First-principles data

At the DD-r²SCAN level, a pair made of a carbon self-interstitial and a hydrogen interstitial defect (Cᵢ–Hᵢ) in 4H-carborundum in P6₃mc, hexagonal (net spin 1 μB at charge 0 and 0 μB at charge -1, in a metastable form at charge -1) (remark: such barriers missed their lab check, and real ones can be far lower) shows a ΔE_b for electron capture, q = 0 (classical, from potential energy curves along the configuration coordinate) of 0.05 eV and a Marcus electron-capture barrier, q = 0 of 0.04 eV.
At the DFT-HSE06 level, an osmium-on-titanium substitution (Os_{Ti}) in rutile titanium(IV) oxide in P4₂/mnm, tetragonal (net spin 0 μB at charge +4 and 1 μB at charge +3) (remark: an unsure charge correction; depends on the cell's size; from an extrapolated curve; such barriers missed their lab check, and real ones can be far lower) shows a ΔE_b for electron capture, q = +4 (classical, from potential energy curves along the configuration coordinate) of 1.29 eV.
At the DD-r²SCAN level, Mn on Ga's site next to interstitial H in wurtzite GaN in P63mc (net spin 4 μB at charge +1 and 5 μB at charge 0) (remark: such barriers missed their lab check, and real ones can be far lower) shows a ΔE_b for electron capture, q = +1 (classical, from potential energy curves along the configuration coordinate) of 0.98 eV, a Marcus electron-capture barrier, q = +1 of 1.05 eV and a ΔE_b for h⁺ capture (Marcus), initial charge state 0 of 0.10 eV.
According to DFT-r2SCAN, a pair made of a tin-on-gallium substitution and a vacant gallium site (Sn_{Ga}–Va_{Ga}) in InGaZnO₄ (indium gallium zinc oxide) in P2/m, monoclinic (with its cations ordered, net spin 1 μB at charge +1 and 2 μB at charge 0, in a metastable form at charge +1) (remark: may be a broken-symmetry spin state; one charge is never the lowest (negative U); the spin is unsure; one charge would lose its carrier to a band; from an extrapolated curve; such barriers missed their lab check, and real ones can be far lower) has a height of the crossing point above the initial-state minimum in the configuration coordinate diagram, hole capture at q = 0 of 0.18 eV and a ΔE_b for h⁺ capture (Marcus), initial charge state 0 of 0.18 eV.
According to DFT-r2SCAN, As on O's site in wurtzite ZnO in P63mc (net spin 2 μB at charge +1 and 1 μB at charge 0) (remark: from an extrapolated curve; such barriers missed their lab check, and real ones can be far lower) has a ΔE_b for electron capture, q = +1 (classical, from potential energy curves along the configuration coordinate) of 0.02 eV and a height of the crossing point above the initial-state minimum in the configuration coordinate diagram, hole capture at q = 0 of 0.00 eV.
According to DFT-r2SCAN, a copper-on-gallium substitution (Cu_{Ga}) in GaP (gallium monophosphide) (net spin 1 μB at charge -1 and 0 μB at charge -2) (remark: from an extrapolated curve; such barriers missed their lab check, and real ones can be far lower) has a height of the crossing point above the initial-state minimum in the configuration coordinate diagram, hole capture at q = -2 of 0.88 eV.
At the DD-r²SCAN level, an arsenic-on-oxygen substitution (As_{O}) in monoclinic zirconium(IV) oxide in P2₁/c, monoclinic (on the O site with 3 Zr neighbours at a mean 2.09 Å, net spin 0 μB at charge +7 and 1 μB at charge +6) (remark: it has rearranged away from the named sites; one charge is never the lowest (negative U); an unsure charge correction; the carrier changes its orbital on the way; one vibration describes it poorly; the host also self-traps holes; such barriers missed their lab check, and real ones can be far lower) shows a height of the crossing point above the initial-state minimum in the configuration coordinate diagram, hole capture at q = +6 of 0.05 eV and a ΔE_b for h⁺ capture (Marcus), initial charge state +6 of 0.03 eV.
According to DFT-HSE06, interstitial Ti in zinc-blende GaAs in F-43m (net spin 2 μB at charge +2 and 3 μB at charge +1) (remark: from an extrapolated curve; such barriers missed their lab check, and real ones can be far lower) has a height of the crossing point above the initial-state minimum in the configuration coordinate diagram, hole capture at q = +1 of 0.53 eV.
According to HISS, an aluminum-on-arsenic antisite (Al_{As}) in AlAs (aluminium arsenide) (net spin 0 μB at charge +4 and 1 μB at charge +3) (remark: one charge is never the lowest (negative U); from an extrapolated curve; such barriers missed their lab check, and real ones can be far lower) has a ΔE_b for electron capture, q = +4 (classical, from potential energy curves along the configuration coordinate) of 1.38 eV.
At the DFT-r2SCAN level, a vacancy of O next to interstitial H in alpha-quartz SiO2 in P3221 (net spin 0 μB at charge +1 and 1 μB at charge 0) (remark: one charge is never the lowest (negative U); one vibration describes it poorly; such barriers missed their lab check, and real ones can be far lower) shows a height of the crossing point above the initial-state minimum in the configuration coordinate diagram, hole capture at q = 0 of 0.76 eV.
At the DFT-HSE06 level, a pair made of a phosphorus-on-silicon substitution and an oxygen interstitial defect (P_{Si}–Oᵢ) in beta-trisilicon tetranitride (net spin 1 μB at charge -2 and 0 μB at charge -3, in a metastable form at charge -2) (remark: it has rearranged away from the named sites; one charge is never the lowest (negative U); such barriers missed their lab check, and real ones can be far lower) shows a ΔE_b for electron capture, q = -2 (classical, from potential energy curves along the configuration coordinate) of 0.25 eV, a Marcus electron-capture barrier, q = -2 of 0.37 eV and a ΔE_b for h⁺ capture (Marcus), initial charge state -3 of 0.72 eV.
At the DFT-r2SCAN level, N on O's site next to a vacancy of Ga in beta-Ga2O3 in C2/m (on the Ga site with 4 O neighbours at a mean 1.84 Å and the O site with 3 Ga neighbours at a mean 1.87 Å, net spin 1 μB at charge -1 and 0 μB at charge -2, in a metastable form at charge -2) (remark: one charge is never the lowest (negative U); a lower electronic state was found; the host also self-traps holes; from an extrapolated curve; such barriers missed their lab check, and real ones can be far lower) shows a height of the crossing point above the initial-state minimum in the configuration coordinate diagram, hole capture at q = -2 of 0.60 eV.
According to DFT-r2SCAN, a hydrogen interstitial defect (Hᵢ) in Cu₂O (red copper oxide) in Pn3̄m, cubic (net spin 0 μB at charge +1 and 1 μB at charge 0, in a metastable form at charge 0) (remark: one vibration describes it poorly; such barriers missed their lab check, and real ones can be far lower) has a height of the crossing point above the initial-state minimum in the configuration coordinate diagram, hole capture at q = 0 of 0.00 eV.
At the DD-r²SCAN level, a pair made of an oxygen-on-nitrogen substitution and a hydrogen interstitial defect (O_{N}–Hᵢ) in AlN (aluminium nitride) (net spin 1 μB at charge +1 and 0 μB at charge 0) (remark: one charge is never the lowest (negative U); such barriers missed their lab check, and real ones can be far lower) shows a ΔE_b for electron capture, q = +1 (classical, from potential energy curves along the configuration coordinate) of 1.35 eV, a Marcus electron-capture barrier, q = +1 of 1.70 eV, a height of the crossing point above the initial-state minimum in the configuration coordinate diagram, hole capture at q = 0 of 0.13 eV and a ΔE_b for h⁺ capture (Marcus), initial charge state 0 of 0.03 eV.
At the HISS level, a pair made of a magnesium-on-hafnium substitution and a titanium-on-hafnium substitution (Mg_{Hf}–Ti_{Hf}) in monoclinic hafnium(IV) oxide (net spin 0 μB at charge 0 and 1 μB at charge -1, in a metastable form at charge 0) (remark: may be a broken-symmetry spin state; one charge is never the lowest (negative U); the carrier changes its orbital on the way; the host also self-traps holes; from an extrapolated curve; such barriers missed their lab check, and real ones can be far lower) shows a height of the crossing point above the initial-state minimum in the configuration coordinate diagram, hole capture at q = -1 of 0.01 eV and a ΔE_b for h⁺ capture (Marcus), initial charge state -1 of 0.01 eV.
At the DFT-r2SCAN level, a silver-on-zinc substitution (Ag_{Zn}) in zinc-blende ZnS (net spin 2 μB at charge +1 and 1 μB at charge 0) (remark: one charge would lose its carrier to a band; the carrier changes its orbital on the way; depends on the cell's size; such barriers missed their lab check, and real ones can be far lower) shows a height of the crossing point above the initial-state minimum in the configuration coordinate diagram, hole capture at q = 0 of 0.04 eV and a ΔE_b for h⁺ capture (Marcus), initial charge state 0 of 0.04 eV.
According to DFT-r2SCAN, an iridium-on-tin substitution (Ir_{Sn}) in rutile tin(IV) oxide in P4₂/mnm, tetragonal (net spin 2 μB at charge +1 and 1 μB at charge 0) (remark: such barriers missed their lab check, and real ones can be far lower) has a ΔE_b for electron capture, q = +1 (classical, from potential energy curves along the configuration coordinate) of 0.00 eV, a Marcus electron-capture barrier, q = +1 of 0.00 eV, a height of the crossing point above the initial-state minimum in the configuration coordinate diagram, hole capture at q = 0 of 0.11 eV and a ΔE_b for h⁺ capture (Marcus), initial charge state 0 of 0.11 eV.
At the DFT-r2SCAN level, Ge on La's site in hexagonal La2O3 in P-3m1 (net spin 0 μB at charge +1 and 1 μB at charge 0) (remark: one charge is never the lowest (negative U); from an extrapolated curve; such barriers missed their lab check, and real ones can be far lower) shows a ΔE_b for electron capture, q = +1 (classical, from potential energy curves along the configuration coordinate) of 0.04 eV and a Marcus electron-capture barrier, q = +1 of 0.05 eV.
According to HISS, a pair made of beryllium at a substitutional site and a hydrogen interstitial defect (Be_{C}–Hᵢ) in cubic diamond (carbon) (net spin 1 μB at charge 0 and 0 μB at charge -1) (remark: from an extrapolated curve; such barriers missed their lab check, and real ones can be far lower) has a height of the crossing point above the initial-state minimum in the configuration coordinate diagram, hole capture at q = -1 of 0.50 eV.
At the HISS level, a silver-on-germanium substitution (Ag_{Ge}) in argutite (germanium(IV) oxide) (net spin 0 μB at charge +1 and 1 μB at charge 0, in a metastable form at charge +1) (remark: from an extrapolated curve; such barriers missed their lab check, and real ones can be far lower) shows a ΔE_b for electron capture, q = +1 (classical, from potential energy curves along the configuration coordinate) of 1.82 eV.
At the HISS level, a rhenium-on-gallium substitution (Re_{Ga}) in CuAu-type In₀.₅Ga₀.₅As (net spin 1 μB at charge +1 and 0 μB at charge 0) (remark: such barriers missed their lab check, and real ones can be far lower) shows a ΔE_b for electron capture, q = +1 (classical, from potential energy curves along the configuration coordinate) of 0.38 eV, a Marcus electron-capture barrier, q = +1 of 0.41 eV, a height of the crossing point above the initial-state minimum in the configuration coordinate diagram, hole capture at q = 0 of 0.57 eV and a ΔE_b for h⁺ capture (Marcus), initial charge state 0 of 0.51 eV.
At the DD-r²SCAN level, a nitrogen-on-oxygen substitution (N_{O}) in theta-aluminum(III) oxide (on the O site with 3 Al neighbours at a mean 1.79 Å, net spin 1 μB at charge 0 and 0 μB at charge -1, in a metastable form at charge -1) (remark: such barriers missed their lab check, and real ones can be far lower) shows a ΔE_b for electron capture, q = 0 (classical, from potential energy curves along the configuration coordinate) of 1.26 eV, a Marcus electron-capture barrier, q = 0 of 1.28 eV, a height of the crossing point above the initial-state minimum in the configuration coordinate diagram, hole capture at q = -1 of 2.06 eV and a ΔE_b for h⁺ capture (Marcus), initial charge state -1 of 1.84 eV.
According to DFT-r2SCAN, a pair made of a vacant germanium site and an oxygen interstitial defect (Va_{Ge}–Oᵢ) in zinc-blende Si₀.₅Ge₀.₅ (an ordered alloy, net spin 1 μB at charge -1 and 0 μB at charge -2) (remark: the same atoms are lower as another defect; such barriers missed their lab check, and real ones can be far lower) has a ΔE_b for electron capture, q = -1 (classical, from potential energy curves along the configuration coordinate) of 0.00 eV, a Marcus electron-capture barrier, q = -1 of 0.00 eV and a ΔE_b for h⁺ capture (Marcus), initial charge state -2 of 0.54 eV.
At the DFT-HSE06 level, an antimony-on-zinc substitution (Sb_{Zn}) in ZnTe (zinc telluride) (net spin 1 μB at charge +2 and 0 μB at charge +1) (remark: such barriers missed their lab check, and real ones can be far lower) shows a height of the crossing point above the initial-state minimum in the configuration coordinate diagram, hole capture at q = +1 of 0.01 eV and a ΔE_b for h⁺ capture (Marcus), initial charge state +1 of 0.01 eV.
At the DFT-HSE06 level, a fluorine-on-oxygen substitution (F_{O}) in zircon-type hafnium(IV) silicate (net spin 0 μB at charge +1 and 1 μB at charge 0) (remark: one charge is never the lowest (negative U); the carrier changes its orbital on the way; one vibration describes it poorly; such barriers missed their lab check, and real ones can be far lower) shows a height of the crossing point above the initial-state minimum in the configuration coordinate diagram, hole capture at q = 0 of 2.40 eV.
At the DFT-HSE06 level, an antimony-on-yttrium substitution (Sb_{Y}) in cubic yttrium sesquioxide (on the Y site with 6 O neighbours at a mean 2.28 Å, net spin 0 μB at charge 0 and 1 μB at charge -1, in a metastable form at charge -1) (remark: one charge is never the lowest (negative U); the carrier changes its orbital on the way; from an extrapolated curve; such barriers missed their lab check, and real ones can be far lower) shows a ΔE_b for electron capture, q = 0 (classical, from potential energy curves along the configuration coordinate) of 0.16 eV and a Marcus electron-capture barrier, q = 0 of 0.14 eV.
According to HISS, a carbon-on-oxygen substitution (C_{O}) in ordered Hf₀.₅Zr₀.₅O₂ in Pc, monoclinic (on the O site with 2 Hf + 2 Zr neighbours at a mean 2.19 Å, net spin 1 μB at charge -1 and 0 μB at charge -2) (remark: one charge is never the lowest (negative U); such barriers missed their lab check, and real ones can be far lower) has a ΔE_b for electron capture, q = -1 (classical, from potential energy curves along the configuration coordinate) of 0.72 eV and a Marcus electron-capture barrier, q = -1 of 0.70 eV.
According to DFT-r2SCAN, a pair made of germanium at a substitutional site and a silicon self-interstitial (Ge_{Si}–Siᵢ) in Si (elemental silicon) (net spin 0 μB at charge +2 and 1 μB at charge +1) (remark: one charge is never the lowest (negative U); such barriers missed their lab check, and real ones can be far lower) has a height of the crossing point above the initial-state minimum in the configuration coordinate diagram, hole capture at q = +1 of 0.00 eV.
According to DFT-r2SCAN, a mercury-on-indium substitution (Hg_{In}) in bixbyite diindium trioxide in Ia3̄, cubic (on the In site with 6 O neighbours at a mean 2.19 Å, net spin 0 μB at charge +1 and 1 μB at charge 0) (remark: such barriers missed their lab check, and real ones can be far lower) has a ΔE_b for electron capture, q = +1 (classical, from potential energy curves along the configuration coordinate) of 0.06 eV and a Marcus electron-capture barrier, q = +1 of 0.15 eV.
According to DD-r²SCAN, a pair made of aluminum at a substitutional site and nitrogen at a substitutional site (Al_{Ge}–N_{Ge}) in Ge (germanium) (net spin 1 μB at charge -1 and 0 μB at charge -2) (remark: one charge is never the lowest (negative U); the carrier changes its orbital on the way; from an extrapolated curve; such barriers missed their lab check, and real ones can be far lower) has a height of the crossing point above the initial-state minimum in the configuration coordinate diagram, hole capture at q = -2 of 0.02 eV.